Computed values

layered hexagonal (held flat) GaN with Sc on 8.33% of the cation sites, clamped to the wurtzite phase's (0001) plane at 0% biaxial strain, one quasi-random Ga44Sc4N48 cell by r2SCAN meta-GGA (remark: not checked against measurements) => energy relative to the wurtzite film 507.8 meV per formula unit
Al0.67Sc0.33N, layered hexagonal, buckling suppressed by constraint, Ga dopant on 8.33% of cation sites, clamped to the wurtzite phase's (0001) plane at +1% biaxial strain, one quasi-random Al28Sc16Ga4N48 cell by r2SCAN+rVV10 (remark: not checked against measurements) => energy relative to the wurtzite film 183.5 meV per formula unit
GaN, layered hexagonal, buckling suppressed by constraint, B dopant on 4.17% of cation sites, clamped to the wurtzite phase's (0001) plane at +1% biaxial strain, one quasi-random Ga46B2N48 cell by DFT (PBEsol) (remark: not checked against measurements) => energy relative to the wurtzite film 476.7 meV per formula unit
AlN, layered hexagonal, buckling suppressed by constraint, La dopant on 16.7% of cation sites, clamped to the wurtzite phase's (0001) plane at 0% biaxial strain, one quasi-random Al40La8N48 cell by r2SCAN meta-GGA (remark: not checked against measurements) => energy relative to the wurtzite film 428.3 meV per formula unit
AlN, layered hexagonal structure, planar layers (constrained), clamped to the wurtzite phase's (0001) plane at 0% biaxial strain by HSE06 on r2SCAN+rVV10 geometries (remark: not checked against measurements) => energy relative to the wurtzite film 431.1 meV per formula unit
AlN in the flat-layer P6_3/mmc-type hexagonal structure (planarity imposed), with Zn on 8.33% and Si on 8.33% of cation sites, clamped to the wurtzite phase's (0001) plane at +1% biaxial strain, one quasi-random Al40Zn4Si4N48 cell by HSE06 on r2SCAN+rVV10 geometries (remark: not checked against measurements) => energy relative to the wurtzite film 382.6 meV per formula unit
AlN, layered hexagonal, buckling suppressed by constraint, Gd dopant on 8.33% of cation sites, clamped to the wurtzite phase's (0001) plane at +3% biaxial strain, one quasi-random Al44Gd4N48 cell by DFT (PBEsol) (remark: not checked against measurements) => energy relative to the wurtzite film 189.6 meV per formula unit
layered hexagonal (held flat) GaN with B on 8.33% of the cation sites, clamped to the wurtzite phase's (0001) plane at 0% biaxial strain, one quasi-random Ga44B4N48 cell by r2SCAN meta-GGA (remark: not checked against measurements) => energy relative to the wurtzite film 470.1 meV per formula unit
Al0.75Sc0.25N, layered hexagonal, buckling suppressed by constraint, Y dopant on 8.33% of cation sites, clamped to the wurtzite phase's (0001) plane at +3% biaxial strain, one quasi-random Al32Sc12Y4N48 cell by DFT (PBEsol) (remark: not checked against measurements) => energy relative to the wurtzite film 76.0 meV per formula unit
GaN, layered hexagonal, buckling suppressed by constraint, In dopant on 33.3% of cation sites, clamped to the wurtzite phase's (0001) plane at -1% biaxial strain, one quasi-random Ga32In16N48 cell by DFT-LDA (remark: not checked against measurements) => energy relative to the wurtzite film 572.8 meV per formula unit
AlN, layered hexagonal, buckling suppressed by constraint, In dopant on 16.7% of cation sites, clamped to the wurtzite phase's (0001) plane at +3% biaxial strain, one quasi-random Al40In8N48 cell by HSE06 on r2SCAN+rVV10 geometries (remark: not checked against measurements) => energy relative to the wurtzite film 301.4 meV per formula unit
Al0.75Sc0.25N, layered hexagonal, buckling suppressed by constraint, La dopant on 16.7% of cation sites, clamped to the wurtzite phase's (0001) plane at -1% biaxial strain, one quasi-random Al28Sc12La8N48 cell by HSE06 on r2SCAN+rVV10 geometries (remark: not checked against measurements) => energy relative to the wurtzite film 347.9 meV per formula unit
GaN, layered hexagonal, buckling suppressed by constraint, Y dopant on 8.33% of cation sites, clamped to the wurtzite phase's (0001) plane at -3% biaxial strain, one quasi-random Ga44Y4N48 cell by r2SCAN meta-GGA (remark: not checked against measurements) => energy relative to the wurtzite film 577.4 meV per formula unit
AlN, layered hexagonal, buckling suppressed by constraint, In dopant on 8.33% of cation sites, clamped to the wurtzite phase's (0001) plane at -3% biaxial strain, one quasi-random Al44In4N48 cell by r2SCAN meta-GGA (remark: not checked against measurements) => energy relative to the wurtzite film 721.7 meV per formula unit
GaN, layered hexagonal, buckling suppressed by constraint, Lu dopant on 8.33% of cation sites, clamped to the wurtzite phase's (0001) plane at +1% biaxial strain, one quasi-random Ga44Lu4N48 cell by r2SCAN meta-GGA (remark: not checked against measurements) => energy relative to the wurtzite film 462.6 meV per formula unit
AlN, layered hexagonal, buckling suppressed by constraint, Sc dopant on 8.33% of cation sites, clamped to the wurtzite phase's (0001) plane at +1% biaxial strain, one quasi-random Al44Sc4N48 cell by DFT (PBEsol) (remark: not checked against measurements) => energy relative to the wurtzite film 266.1 meV per formula unit
AlN, layered hexagonal, buckling suppressed by constraint, Sc dopant on 25% of cation sites, clamped to the wurtzite phase's (0001) plane at -1% biaxial strain, one quasi-random Al36Sc12N48 cell by DFT (PBEsol) (remark: not checked against measurements) => energy relative to the wurtzite film 312.2 meV per formula unit
GaN, layered hexagonal, buckling suppressed by constraint, Sc dopant on 50% of cation sites, clamped to the wurtzite phase's (0001) plane at +3% biaxial strain, one quasi-random Ga24Sc24N48 cell by HSE06 on r2SCAN+rVV10 geometries (remark: not checked against measurements) => energy relative to the wurtzite film 67.6 meV per formula unit
ZnO, layered hexagonal, buckling suppressed by constraint, Mg dopant on 16.7% of cation sites, clamped to the wurtzite phase's (0001) plane at +3% biaxial strain, one quasi-random Zn40Mg8O48 cell by r2SCAN+rVV10 (remark: not checked against measurements) => energy relative to the wurtzite film 82.6 meV per formula unit
Al0.67Sc0.33N, layered hexagonal, buckling suppressed by constraint, B dopant on 8.33% of cation sites, clamped to the wurtzite phase's (0001) plane at -2% biaxial strain, one quasi-random Al28Sc16B4N48 cell by r2SCAN+rVV10 (remark: not checked against measurements) => energy relative to the wurtzite film 268.2 meV per formula unit
Al0.75Sc0.25N, layered hexagonal, buckling suppressed by constraint, B dopant on 8.33% of cation sites, clamped to the wurtzite phase's (0001) plane at -3% biaxial strain, one quasi-random Al32Sc12B4N48 cell by DFT-LDA (remark: not checked against measurements) => energy relative to the wurtzite film 319.1 meV per formula unit